Computed values

Within r2SCAN+rVV10, a parallel bilayer of BN in Ab Ab stacking (under a vertical pressure of 8 GPa, sites lettered from the bottom, anions in capitals) (remark: not checked against measurements) is found to have an energy (enthalpy) relative to Ab Bc stacking of 95.35 meV per unit cell and a vdW gap d_vdW (atomic plane to atomic plane) of 3.153 Å.